Simulation summary

DFT-PBEsol gives tetragonal Ag2 Ga6 Sr3 Zn4 (space group I4/mmm) a cell volume per atom of 20.1 Å^3/atom.
DFT-r2SCAN gives cubic C1 Lu3 Tl1 (space group Pm$\bar{3}$m) a cell volume per atom of 21.4 Å^3/atom.
DFT-r2SCAN gives orthorhombic Ag1 Ba1 Er1 Se3 (space group Cmcm) a cell volume per atom of 26.8 Å^3/atom.
DFT-PBEsol predicts that tetragonal F12 Pd4 Rb3 (space group P4/mmm) has a cell volume per atom of 15.5 Å^3/atom.